ZrNbMo2Si2 [Pmn21]; HSE06; DOS near E_F (about ±0.4 eV): 0.454 states/eV per atom
RuW3Ni2Ag2Al8 [Fmmm]; HSE06; DOS near E_F (about ±0.4 eV): 0.323 states/eV per atom; Hill-averaged shear modulus G_H: 72.59 GPa; Hill-averaged Young's modulus: 189.4 GPa; Poisson's ratio (Voigt–Reuss–Hill average): 0.304; polycrystalline longitudinal elastic wave velocity v_l: 5.453 km/s; isotropic aggregate V_S: 2.892 km/s
Au₃Ga [Pnma, orthorhombic]; GGA-PBEsol; DOS near E_F (about ±0.4 eV): 0.248 states/eV per atom; ΔE (vs. Immm phase): 5.88 meV atom⁻¹
Ag7AuCd2Sb [Cm]; WC; DOS near E_F (about ±0.4 eV): 0.267 states/eV per atom
ZrTa₂Fe₃ [P4/mmm, tetragonal], spin-restricted; GGA-PBEsol; DOS near E_F (about ±0.4 eV): 1.062 states/eV per atom; energy difference E − E(FM start): 43.02 meV per Fe atom
VTi₂NbO₈ [Cmm2, orthorhombic], cell parameters taken from VHf₂NbO₈; GGA-PBEsol; DOS near E_F (about ±0.4 eV): 0.352 states/eV per atom; DOS spin polarization near E_F: 89.58 %; largest single-site spin moment (m_max): 1.613 μ_B
VNiSi [Pnma], -2% biaxial strain in the (010) plane; BLYP; DOS near E_F (about ±0.4 eV): 0.815 states/eV per atom
Ti₃Pt₁₂Cu [P4/mmm, tetragonal], cell parameters taken from Mn₃Pt₁₂Cu; GGA-PBEsol; DOS near E_F (about ±0.4 eV): 0.567 states/eV per atom; Hill-averaged shear modulus G_H: 118.2 GPa; Hill-averaged Young's modulus: 311.3 GPa; C11: 403.1 GPa; C12: 227.5 GPa; C13: 224.4 GPa
Y2SbTe [Fd-3m]; r²SCAN; DOS near E_F (about ±0.4 eV): 0.372 states/eV per atom
Hf₃Te₂Se [C2/m, monoclinic], cell parameters taken from Ti₃Te₂Se; BEEF-vdW; DOS near E_F (about ±0.4 eV): 0.663 states/eV per atom
As₂WTe₃ [P-3m1, trigonal]; LDA (VWN); DOS near E_F (about ±0.4 eV): 0.526 states/eV per atom
Ba₃ScFe₂O₉ [P-3m1, trigonal]; GGA-PBEsol; DOS near E_F (about ±0.4 eV): 0.272 states/eV per atom; DOS spin polarization near E_F: 2.75 %; largest single-site spin moment (m_max): 2.466 μ_B
Pd₄AgAu₂ [C2/m, monoclinic]; SCAN+rVV10; DOS near E_F (about ±0.4 eV): 1.022 states/eV per atom
HfZrSn2Se2Te6 [Pm]; rev-vdW-DF2; DOS near E_F (about ±0.4 eV): 0.472 states/eV per atom
NbVO₄ [Pmn2₁, orthorhombic]; TM; DOS near E_F (about ±0.4 eV): 0.478 states/eV per atom; DOS spin polarization near E_F: 70.65 %; largest single-site spin moment (m_max): 1.721 μ_B
SnZr₃Se₆Te₂ [P3m1, trigonal], 4.5 GPa; HSE06; DOS near E_F (about ±0.4 eV): 0.149 states/eV per atom
Co₃Pt₈ [C2/m, monoclinic], cell parameters taken from Co₃Ni₈; r²SCAN; DOS near E_F (about ±0.4 eV): 0.760 states/eV per atom; DOS spin polarization near E_F: -16.66 %; largest single-site spin moment (m_max): 1.704 μ_B
Hf₇AlC₂N₂ [Pmm2, orthorhombic]; BEEF-vdW; DOS near E_F (about ±0.4 eV): 0.496 states/eV per atom
Mo₂C (dimolybdenum carbide) [Pnma, orthorhombic]; OFR2; DOS near E_F (about ±0.4 eV): 0.524 states/eV per atom
ordered Mg₀.₇₅Zn₀.₁₂₅Cd₀.₁₂₅Rh [Cmmm, orthorhombic], cell parameters taken from Mg₆Pt₈ZnCd; GGA-PBEsol; DOS near E_F (about ±0.4 eV): 0.971 states/eV per atom
CoAuCuIn₃ [P-3m1, trigonal]; r²SCAN; DOS near E_F (about ±0.4 eV): 0.573 states/eV per atom
Ti₁₅Al₆Bi₂As [Fmmm, orthorhombic], cell parameters taken from Ti₁₅In₆Bi₂As; r²SCAN; DOS near E_F (about ±0.4 eV): 0.883 states/eV per atom
SbB₂N₃ [P6₃/m, hexagonal]; r2SCAN+rVV10; DOS near E_F (about ±0.4 eV): 0.464 states/eV per atom
Au₇Cu₂In₂ [Immm, orthorhombic], (001) in-plane biaxial strain of +3%; SOGGA; DOS near E_F (about ±0.4 eV): 0.325 states/eV per atom
Ir₄Mn [C2/m, monoclinic], 4 GPa; vdW-DF-C09; DOS near E_F (about ±0.4 eV): 0.936 states/eV per atom; largest single-site spin moment (m_max): 1.980 μ_B
Pb₇SiC₄ [P3m1, trigonal]; HSE06; DOS near E_F (about ±0.4 eV): 0.254 states/eV per atom
Ir₃Pd₅ [C2/c, monoclinic]; r²SCAN; DOS near E_F (about ±0.4 eV): 1.410 states/eV per atom; ΔE (vs. P4/mmm phase): 8.93 meV atom⁻¹
ZrSeTe [C2, monoclinic]; r2SCAN+D3(BJ); DOS near E_F (about ±0.4 eV): 0.155 states/eV per atom; total-energy difference E − E(ordered C2/m): 6.396 meV atom⁻¹
Ga3Al5N7P [P3m1]; r²SCAN; DOS near E_F (about ±0.4 eV): 0.056 states/eV per atom
MgFeO₂ [P4/mmm, tetragonal]; rev-vdW-DF2; DOS near E_F (about ±0.4 eV): 0.617 states/eV per atom; DOS spin polarization near E_F: -74.37 %; largest single-site spin moment (m_max): 3.549 μ_B
MgHfZnCd [Amm2, orthorhombic]; GGA-PBEsol; DOS near E_F (about ±0.4 eV): 0.398 states/eV per atom; total-energy difference E − E(ordered Pmmm): -14.81 meV atom⁻¹
Ti₆AlGa₂N₃ [C2/m, monoclinic], cell parameters taken from Zr₆AlGa₂N₃; r2SCAN+SOC; DOS near E_F (about ±0.4 eV): 0.620 states/eV per atom